According to DFT-PBEsol, HfMoCN (P31m) has an elastic modulus C33 of 546.1 GPa, an elastic modulus C44 of 131.2 GPa, a VRH Poisson's ratio of 0.307, a vL (polycrystal) of 6.273 km s⁻¹, a polycrystalline transverse sound velocity of 3.311 km s⁻¹ and a Debye characteristic temperature from elastic data of 485.6 K. According to rVV10, Re1 S3 Se1 V1 (P3m1) has an elastic modulus C33 of 77.78 GPa, an elastic modulus C44 of 16.01 GPa and a VRH Poisson's ratio of 0.262. According to DFT-PBEsol, Hf1 Mo5 (P4/mmm) has an elastic modulus C33 of 383.1 GPa, an elastic modulus C44 of 90.34 GPa, a VRH Poisson's ratio of 0.305, a vL (polycrystal) of 5.780 km s⁻¹, a polycrystalline transverse sound velocity of 3.061 km s⁻¹ and a Debye characteristic temperature from elastic data of 403.6 K. According to DFT-PBEsol, CdSn4Te5 (I4) has an elastic modulus C33 of 122.0 GPa, an elastic modulus C44 of 13.90 GPa, a VRH Poisson's ratio of 0.285, a vL (polycrystal) of 3.451 km s⁻¹, a polycrystalline transverse sound velocity of 1.893 km s⁻¹ and a Debye characteristic temperature from elastic data of 201.7 K. According to DFT-PBEsol, Ba1 Pt2 Zn3 (P6/mmm) has an elastic modulus C33 of 188.9 GPa, an elastic modulus C44 of 41.06 GPa, a Drude ħω_p (rms average over x, y and z) of 5.252 eV, an in-plane Drude plasma frequency of 4.228 eV, a free-carrier plasma energy in the c direction of 6.855 eV and a mean ρ0 × λ over crystal directions of 13.91 10⁻¹⁶ Ω m². According to DFT-PBEsol, Al2 La1 Mg1 Zn2 (P3̄m1) has an elastic modulus C33 of 100.3 GPa, an elastic modulus C44 of 32.88 GPa, a Drude ħω_p (rms average over x, y and z) of 4.240 eV, an in-plane Drude plasma frequency of 4.019 eV, a free-carrier plasma energy in the c direction of 4.652 eV and a mean ρ0 × λ over crystal directions of 15.41 10⁻¹⁶ Ω m². According to DFT-PBEsol, Ca1 Ni1 Rh1 Sn2 (I4̄m2) has an elastic modulus C33 of 129.7 GPa, an elastic modulus C44 of 23.33 GPa, a VRH Poisson's ratio of 0.403, a vL (polycrystal) of 3.799 km s⁻¹, a polycrystalline transverse sound velocity of 1.533 km s⁻¹ and a Debye characteristic temperature from elastic data of 188.8 K. At the hybrid DFT (HSE06) level, Al2Pd3Zn (P4/mmm) shows an elastic modulus C33 of 208.0 GPa, an elastic modulus C44 of 84.30 GPa, a VRH Poisson's ratio of 0.333, a vL (polycrystal) of 5.225 km s⁻¹, a polycrystalline transverse sound velocity of 2.614 km s⁻¹ and a Debye characteristic temperature from elastic data of 360.4 K. According to DFT-PBEsol, Au1 Cu2 In2 Pd1 Zr2 (P4̄m2) has an elastic modulus C33 of 161.3 GPa, an elastic modulus C44 of 76.90 GPa, a VRH Poisson's ratio of 0.367, a vL (polycrystal) of 4.406 km s⁻¹, a polycrystalline transverse sound velocity of 2.022 km s⁻¹ and a Debye characteristic temperature from elastic data of 263.1 K. According to SOGGA11, Cu4As (I4/m) has an elastic modulus C33 of 165.5 GPa, an elastic modulus C44 of 39.79 GPa, a VRH Poisson's ratio of 0.394, a vL (polycrystal) of 4.658 km s⁻¹, a polycrystalline transverse sound velocity of 1.948 km s⁻¹ and a Debye characteristic temperature from elastic data of 274.9 K. At the hybrid DFT (HSE06) level, Ti6Si2C (P4/mmm) shows an elastic modulus C33 of 197.2 GPa, an elastic modulus C44 of 81.34 GPa, a VRH Poisson's ratio of 0.298, a vL (polycrystal) of 7.603 km s⁻¹, a polycrystalline transverse sound velocity of 4.076 km s⁻¹ and a Debye characteristic temperature from elastic data of 555.6 K. At the DFT-PBEsol level, Ni2InSn (P63/mmc) shows an elastic modulus C33 of 165.2 GPa, an elastic modulus C44 of 52.97 GPa, a VRH Poisson's ratio of 0.316, a vL (polycrystal) of 4.667 km s⁻¹, a polycrystalline transverse sound velocity of 2.419 km s⁻¹ and a Debye characteristic temperature from elastic data of 321.8 K. According to DFT-PBEsol, Al2 Co3 In1 (P4/mmm) has an elastic modulus C33 of 253.6 GPa, an elastic modulus C44 of 121.8 GPa, a VRH Poisson's ratio of 0.262, a vL (polycrystal) of 6.343 km s⁻¹, a polycrystalline transverse sound velocity of 3.604 km s⁻¹ and a Debye characteristic temperature from elastic data of 516.0 K. According to DFT-PBEsol, Bi1 Na1 S1 Se1 (R3m) has an elastic modulus C33 of 54.26 GPa, an elastic modulus C44 of 23.35 GPa, a VRH Poisson's ratio of 0.253, a vL (polycrystal) of 3.551 km s⁻¹, a polycrystalline transverse sound velocity of 2.042 km s⁻¹ and a Debye characteristic temperature from elastic data of 231.3 K. According to rVV10, SnPt2SSe5 (P3m1) has an elastic modulus C33 of 36.41 GPa, an elastic modulus C44 of 14.73 GPa and a VRH Poisson's ratio of 0.285. At the hybrid DFT (HSE06) level, ordered Ga₀.₇₅Al₀.₂₅P₀.₅Sb₀.₅ (P3m1) shows an elastic modulus C33 of 153.9 GPa, an elastic modulus C44 of 33.33 GPa, a VRH Poisson's ratio of 0.244, a Vickers hardness (empirical model) of 6.123 GPa, a vL (polycrystal) of 5.116 km s⁻¹ and a polycrystalline transverse sound velocity of 2.979 km s⁻¹. At the HSE12s level, Al1 Cr1 H6 (R3̄) shows an elastic modulus C33 of 101.0 GPa, an elastic modulus C44 of 51.23 GPa, a highest spin moment of any atom of 2.460 μ_B, a VRH Poisson's ratio of 0.025, a vL (polycrystal) of 6.110 km s⁻¹ and a polycrystalline transverse sound velocity of 4.265 km s⁻¹. According to DFT-PBEsol, S2 Se1 Te3 Zn6 (P3m1) has an elastic modulus C33 of 111.5 GPa, an elastic modulus C44 of 23.15 GPa, a VRH Poisson's ratio of 0.301, a vL (polycrystal) of 4.225 km s⁻¹, a polycrystalline transverse sound velocity of 2.255 km s⁻¹ and a Debye characteristic temperature from elastic data of 260.1 K. According to DFT-PBEsol, ordered Mg₀.₅Zn₀.₅RhN (P4/mmm) has an elastic modulus C33 of 650.0 GPa, an elastic modulus C44 of 47.18 GPa, a VRH Poisson's ratio of 0.329, a vL (polycrystal) of 5.873 km s⁻¹, a polycrystalline transverse sound velocity of 2.965 km s⁻¹ and a Debye characteristic temperature from elastic data of 434.7 K. According to DFT (r2SCAN), GaP (P42/mnm) has an elastic modulus C33 of 178.5 GPa, an elastic modulus C44 of 44.84 GPa, a VRH Poisson's ratio of 0.278, a Vickers hardness (empirical model) of 6.399 GPa, a vL (polycrystal) of 5.937 km s⁻¹ and a polycrystalline transverse sound velocity of 3.290 km s⁻¹. Experiment gives GaP (F-43m) a Knoop hardness of 9.5 GPa, a longitudinal speed of sound of 6.3 km/s and a transverse speed of sound of 3.75 km/s. Experiment gives GaP (zincblende, F-43m) a Poisson's ratio of 0.307. According to DFT-PBEsol, LaIrSn3 (I4mm) has an elastic modulus C33 of 138.5 GPa, an elastic modulus C44 of 14.06 GPa, a Drude ħω_p (rms average over x, y and z) of 3.245 eV, an in-plane Drude plasma frequency of 3.135 eV, a free-carrier plasma energy in the c direction of 3.456 eV and a mean ρ0 × λ over crystal directions of 26.17 10⁻¹⁶ Ω m². At the DFT-PBEsol level, N1 Sc1 Y2 Zn1 (P4/mmm) shows an elastic modulus C33 of 188.2 GPa, an elastic modulus C44 of 62.37 GPa, a Drude ħω_p (rms average over x, y and z) of 2.673 eV, an in-plane Drude plasma frequency of 2.703 eV, a free-carrier plasma energy in the c direction of 2.612 eV and a mean ρ0 × λ over crystal directions of 16.87 10⁻¹⁶ Ω m². At the hybrid DFT (HSE06) level, CaY2AlO (P4/mmm) shows an elastic modulus C33 of 136.7 GPa, an elastic modulus C44 of 61.36 GPa, a VRH Poisson's ratio of 0.199, a vL (polycrystal) of 6.175 km s⁻¹, a polycrystalline transverse sound velocity of 3.787 km s⁻¹ and a Debye characteristic temperature from elastic data of 449.2 K. According to DFT-PBEsol, As1 Ge1 Hf1 (P4/nmm) has an elastic modulus C33 of 247.8 GPa, an elastic modulus C44 of 56.27 GPa, a Drude ħω_p (rms average over x, y and z) of 5.277 eV, an in-plane Drude plasma frequency of 6.141 eV, a free-carrier plasma energy in the c direction of 2.847 eV and a mean ρ0 × λ over crystal directions of 14.15 10⁻¹⁶ Ω m².